Simulation summary

substitutional Sn on an Ga site with added H near the amorphous Al₂O₃/amorphous InGaZnO₄ interface, depth in a-InGaZnO₄ = 0.6 Å, relative to interface 1 by HSE06 hybrid DFT (remark: one site in one model; not checked against measurements) -> reaction energy for defect passivation using H₂ molecules as source or sink of atoms, Fermi level at the middle of the amorphous InGaZnO₄ band gap (exothermic negative) -1.98 eV
V_O near the interfaces of a HfO₂/SiO₂ bilayer on Si(001), 3.5 Å into the amorphous HfO2 from interface 2, the first interface of SiO2 with HfO2, at a site bonded to 3 Hf, Fermi level at the VBM of Si, against O2 molecules by r2SCAN meta-GGA (remark: one site in one model; a nearby site is lower; a lower state of another sort isn't counted; not checked against measurements) -> E_form(q = +1) 6.07 eV
amorphous Al₂O₃ bearing 7.2 fluorine atoms per square nanometer, surface Al atom (bonded to F and 3 O, and to N of the adsorbate; 1.6 Å below the adsorbate-free surface's top heavy atom) beside intact adsorbed SiH(NMe2)3, adsorption density 0.90 nm⁻² by PBEsol ΔSCF on r²SCAN+rVV10 geometries (remark: its lab check passed, but had no case like this; one small patch, and a learned potential made the glass; the surface is metastable, as it has a lower form) -> Al 2p3/2 chemical shift referenced to the substrate's own Al 2p3/2 line 0.30 eV
Cu (Fm-3m), Mo-F pair (Mo on Cu's site and F on Cu's site), 108-site supercell, 2.10 Å apart, on lattice sites 2.53 Å apart, sharing 4 host neighbours by PBEsol on rescaled r²SCAN geometries (remark: the same calculation in r2SCAN missed its lab check on indium's pairs in Cu and Ag) -> binding energy E_b (positive values indicate an attractive interaction) 0.230 eV